Calculated properties

- HfZrTi2O8 (Cmm2), neutral Zr-on-Ti antisite (site 2 of 2), 24-atom cell: DFT-PBE average outward relaxation of the first-neighbor shell around the defect 0.091 Å, largest atomic shift in the host crystal 0.130 Å
- NaCl-type TbSe: MACE-MPA-0 (machine-learned potential) E_form -1.78 eV per atom
- FeNbO4 (#22), Zn dopant on a Fe site, 1 of 8 replaced: DFT-PBE lattice parameter a 5.458 Å, lattice parameter b 5.459 Å, cell length c 10.12 Å, mean dopant-site bond length (CN = 6) 2.116 Å, relative change in mean atomic volume 0.112 %
- orthorhombic tridymite (SiO2) (C2221), (110) surface, 13.0 Å film: HSE06@PBE ionization potential 8.26 eV; vs experimental value: SiO2 (amorphous): ionisation energy = 9.4 eV
- Hf3ZrSe6S2, sheet: DFT-PBEsol (remark: doubtful: it includes the strain energy of another functional's geometry) E_form -1.38 eV per atom
- argutite (GeO2), (100)-oriented surface, slab thickness = 6.6 Å: PBEsol+D3(BJ) electron affinity (EA) 5.94 eV
- In2AlSb2As(100) (#44), slab thickness = 6.6 Å: DFT-PBE (remark: doubtful: it includes the strain energy of another functional's geometry) surface energy 0.43 J/m²
- CoFe (#65): DFT-PBE electronic DOS in a window of about ±0.2 eV centered on the Fermi energy 0.827 states/eV per atom, average Fermi velocity 3.829 10⁵ m/s, spin polarization ratio near the Fermi energy -63.88 %, largest atomic spin magnetic moment 2.662 μ_B; vs experimental value: CoFe (CuZn type, Pm-3m): ordered moment = 3 μB (for Fe, ordered state)
- InS (Pnnm), As substituting for S, 6.25% As: DFT-PBEsol calculated largest E_g near the Fermi energy 0.829 eV, calculated energy separation between the highest filled and lowest empty states 0.000 eV; vs experimental value: undoped InS (β, orthorhombic, Pnnm): band gap = 2.07 eV (indirect)
- Ga4AsBi3 (Amm2), Ge substituting for As, 1 in 4: DFT-PBE lattice parameter a 4.417 Å, lattice parameter b 8.874 Å, cell length c 12.60 Å, mean dopant-site bond length (CN = 4) 2.541 Å, relative change in mean atomic volume -0.358 %
- Si2CGe(11-20) (#160), slab thickness = 6.9 Å: DFT-r2SCAN workfunction 4.60 eV
- Ba2MgInSiGe (#8): DFT-PBEsol mean separation ⟨d⟩ between germanium and its 3 closest neighbors 2.661 Å, mean separation ⟨d⟩ between silicon and its 3 closest neighbors 2.628 Å
- CuO(101) (#131), slab thickness = 12.8 Å: PW91 (remark: doubtful: it includes the strain energy of another functional's geometry) surface energy 0.82 J/m²
- TiSi, (100) film, thickness: approx. 7 Å: DFT-PBE electronic DOS in a window of about ±0.2 eV centered on the Fermi energy 0.672 states/eV per atom
- CdMg2ZnTe4 (Pm): DFT-HSE06 (remark: doubtful: it includes the strain energy of another functional's geometry) enthalpy of mixing ΔH_mix from the Pm end members CdZn3Te4 and CdMg3Te4 8.188 meV/atom
- Ti6CN5 (P-1), F substituting for N (site 1 of 3), 1 in 10: DFT (LDA) (remark: doubtful: it includes the strain energy of another functional's geometry) substitution energy E_sub 0.18 eV
- Sn3PbSe3S (#123): DFT-PBEsol bulk elastic modulus 58 GPa
- ZrO2(100) (#137), slab thickness = 7.2 Å: DFT-PBE ionization potential 5.85 eV
- YInSc4N6 (Cmmm), neutral In-on-Sc antisite (site 2 of 2), 24-atom cell, from the pure elements: DFT-PBEsol (remark: doubtful: it includes the strain energy of another functional's geometry) ΔE_f 4.65 eV
- TiS2 (#164), sheet, 5-layer-thick film: PBE+D3(BJ) workfunction 5.83 eV
- MnP-type NiGe(010), slab thickness = 5.1 Å: DFT-PBE surface energy 1.36 J/m²
- Ta3TiSi8 (#21), neutral Ta vacancy (10-fold site), periodic cell with 24 atoms: DFT-r2SCAN average outward relaxation of the first-neighbor shell around the defect -0.067 Å, largest atomic shift in the host crystal 0.213 Å
- PdSe2(001) (#205), slab thickness = 9.2 Å: DFT (LDA) electronic DOS in a window of about ±0.2 eV centered on the Fermi energy 0.408 states/eV per atom
- InGaS2 (#160), sheet, 1-layer: HSE06@PBE (remark: doubtful) electron affinity (EA) 3.98 eV